Simulation summary

A Ga atom (bonded to 4 O; 3.87 Å from the defect) at an O vacancy holding two H (charge +2; as one H on metal and a hydroxyl; the missing O was bonded to 2 In, 1 Ga and 1 Zn; nearest metals Ga at 1.9 Å, Zn at 2.1 Å, In at 2.3 Å, In at 2.5 Å and Zn at 3.3 Å) in a-InGaZnO4 obtained at a quenching rate of 3 K ps⁻¹ was studied in LAK on r2SCAN geometries (remark: such values missed their lab check; a learned potential made the glass), where its quadrupole interaction constant C_Q of the ⁷¹Ga nucleus equals -17.8 MHz.